DFT results

formula	system	theory	remark	net Bader charge per area of the F [e/nm²]
fcc Rh(001)/F/fcc Rh(001) junction with 6.9 F atoms per nm²	from bottom to top, no twist between close-packed directions	r2SCAN	an idealized interface	-4.2